Calculated properties

Task: estimate the DFT (LDA) result for 3R-NbSe2 in R3m (-1% uniaxial strain along [11-20]).
Answer: density of states N(E) averaged over approximately EF ± 0.2 eV 0.864 states/eV per atom, mean Fermi speed 2.681 10⁵ m/s, strain energy 1.013 meV/atom and applied uniaxial stress (σ > 0 for tension) -1.440 GPa

Task: estimate the TM result for NiB in Cmcm.
Answer: density of states N(E) averaged over approximately EF ± 0.2 eV 0.281 states/eV per atom and mean Fermi speed 4.655 10⁵ m/s

Q: What does DFT (PBEsol) give for monoclinic Ca2Mg3Pd2 in No. 12 (+2% (001) biaxial strain)?
A: The density of states N(E) averaged over approximately EF ± 0.2 eV is 0.521 states/eV per atom, the strain energy is 4.037 meV/atom and the half-trace of the in-plane stress tensor (compression negative) is 1.360 GPa.

Task: estimate the r2SCAN-L result for cubic Ca2AgSn in No. 225.
Answer: density of states N(E) averaged over approximately EF ± 0.2 eV 0.421 states/eV per atom and mean Fermi speed 5.554 10⁵ m/s

Task: estimate the OFR2 result for cubic VRh7 in No. 225.
Answer: density of states N(E) averaged over approximately EF ± 0.2 eV 0.954 states/eV per atom

Q: What does N12 give for orthorhombic Hf2MoN in No. 71?
A: The density of states N(E) averaged over approximately EF ± 0.2 eV is 0.659 states/eV per atom and the mean Fermi speed is 3.004 10⁵ m/s.

Task: estimate the DFT (PBEsol) result for orthorhombic BaCu4Sb2 in No. 65.
Answer: density of states N(E) averaged over approximately EF ± 0.2 eV 0.378 states/eV per atom

Q: What does r2SCAN-L give for SrPd4In in F-43m?
A: The density of states N(E) averaged over approximately EF ± 0.2 eV is 0.444 states/eV per atom.

Task: estimate the AM05 result for cubic RbTaF3 in No. 221.
Answer: density of states N(E) averaged over approximately EF ± 0.2 eV 1.114 states/eV per atom

Task: estimate the hybrid DFT (HSE06) result for Sc6Ga2O in Fm-3m (remark: doubtful: the average over energy may be far from the value at the Fermi level itself, and can even change the other way).
Answer: density of states N(E) averaged over approximately EF ± 0.2 eV 0.745 states/eV per atom

Task: estimate the LDA+SOC result for orthorhombic Mn5As in No. 65.
Answer: density of states N(E) averaged over approximately EF ± 0.2 eV 1.030 states/eV per atom, largest single-site spin moment (m_max) 2.185 Bohr magnetons and maximum absolute site-resolved orbital moment m_orb 0.013 Bohr magnetons

Task: estimate the DFT (r2SCAN) result for tetragonal Ti2Rh in No. 139 (under uniaxial strain of -1% in the [001] direction).
Answer: density of states N(E) averaged over approximately EF ± 0.2 eV 0.439 states/eV per atom, mean Fermi speed 4.242 10⁵ m/s, strain energy 0.887 meV/atom and applied uniaxial stress (σ > 0 for tension) -1.910 GPa

Q: What does hybrid DFT (HSE06) give for tetragonal TiW3 in No. 123?
A: The density of states N(E) averaged over approximately EF ± 0.2 eV is 0.748 states/eV per atom and the mean Fermi speed is 5.705 10⁵ m/s.

Task: estimate the DFT (LDA) result for hexagonal Pt2B in No. 194 (shear strain of +3.38% between the [0001] and [11-20] directions).
Answer: density of states N(E) averaged over approximately EF ± 0.2 eV 0.575 states/eV per atom, strain energy -0.099 meV/atom and shearing stress (τ) -0.076 GPa

Q: What does DFT (r2SCAN) give for hexagonal LaCu in No. 194?
A: The density of states N(E) averaged over approximately EF ± 0.2 eV is 1.216 states/eV per atom, the mean Fermi speed is 3.265 10⁵ m/s, the intraband plasma frequency ωp (isotropic average) is 4.394 eV, the Drude plasma frequency for light polarized in the basal plane is 3.837 eV, the Drude plasma energy ħω_p along the c axis is 5.337 eV and the direction-averaged resistivity scaling figure of merit (ρ0λ) is 9.844 10⁻¹⁶ Ω m².

Task: estimate the DFT (PBEsol) result for tetragonal BaMgRh2N2 in No. 123.
Answer: density of states N(E) averaged over approximately EF ± 0.2 eV 0.394 states/eV per atom, G_Hill 36.26 GPa, E_VRH 97.10 GPa, C11 127.1 GPa, C12 34.68 GPa and C13 44.95 GPa

Task: estimate the DFT (LDA) result for tetragonal Ta8Pd in No. 139 (P = 3 GPa).
Answer: density of states N(E) averaged over approximately EF ± 0.2 eV 0.771 states/eV per atom

Task: estimate the DFT (PBEsol) result for tetragonal LaAgTe in No. 129 (ε = +1.5% along [100], all other strain components zero).
Answer: density of states N(E) averaged over approximately EF ± 0.2 eV 0.259 states/eV per atom, strain energy 1.519 meV/atom and applied uniaxial stress (σ > 0 for tension) 1.149 GPa

Task: estimate the hybrid DFT (HSE06) result for hexagonal NaRh3B in No. 191 (fixed NaPt3B cell).
Answer: density of states N(E) averaged over approximately EF ± 0.2 eV 0.574 states/eV per atom

Task: estimate the hybrid DFT (HSE06) result for MgRhAl in P-62m.
Answer: density of states N(E) averaged over approximately EF ± 0.2 eV 0.302 states/eV per atom

Q: What does MS2 give for ScPd2Au in P4/mmm?
A: The density of states N(E) averaged over approximately EF ± 0.2 eV is 0.177 states/eV per atom and the mean Fermi speed is 4.261 10⁵ m/s.

Q: What does LAK give for tetragonal SrPb2SnO in No. 123 (fixed Ba2SrSnO cell) (remark: doubtful)?
A: The density of states N(E) averaged over approximately EF ± 0.2 eV is 0.264 states/eV per atom.

Task: estimate the r2SCAN+SOC result for monoclinic HfZr2N in No. 5 (under uniaxial strain of +1% in the [100] direction).
Answer: density of states N(E) averaged over approximately EF ± 0.2 eV 0.456 states/eV per atom, strain energy 1.021 meV/atom and applied uniaxial stress (σ > 0 for tension) 1.786 GPa

Q: What does WC give for tetragonal Ta4N3 in No. 139?
A: The density of states N(E) averaged over approximately EF ± 0.2 eV is 0.311 states/eV per atom.

Task: estimate the rVV10 result for tetragonal SrZnSn3 in No. 107.
Answer: density of states N(E) averaged over approximately EF ± 0.2 eV 0.379 states/eV per atom

Q: What does optB86b-vdW give for rhombohedral Y2SnC in No. 166?
A: The density of states N(E) averaged over approximately EF ± 0.2 eV is 0.343 states/eV per atom and the mean Fermi speed is 5.478 10⁵ m/s.

Q: What does r2SCAN-L give for NbIr3 in Pm-3m?
A: The density of states N(E) averaged over approximately EF ± 0.2 eV is 0.385 states/eV per atom and the mean Fermi speed is 6.220 10⁵ m/s.

Q: What does TASK give for monoclinic ordered CdPbP1.5Sb0.5 in No. 5?
A: The density of states N(E) averaged over approximately EF ± 0.2 eV is 0.016 states/eV per atom.

Q: What does LDA (VWN) give for trigonal Cu3O in No. 162 (P = 12 GPa)?
A: The density of states N(E) averaged over approximately EF ± 0.2 eV is 0.219 states/eV per atom.

Q: What does revTPSS give for trigonal Zr2VC3 in No. 164 (fixed Ta2VC3 cell)?
A: The density of states N(E) averaged over approximately EF ± 0.2 eV is 0.370 states/eV per atom.

Task: estimate the optB88-vdW result for orthorhombic La2CuC in No. 71.
Answer: density of states N(E) averaged over approximately EF ± 0.2 eV 0.863 states/eV per atom and mean Fermi speed 3.002 10⁵ m/s

Task: estimate the r2SCAN+D3(BJ) result for monoclinic Ga4Se3S2 in No. 12.
Answer: density of states N(E) averaged over approximately EF ± 0.2 eV 0.184 states/eV per atom